Simulation summary

Ge1 Sb2 Se4 [R3m], sheet, number of layers: 1 by hybrid DFT (HSE06) -> calculated band gap 0.3 eV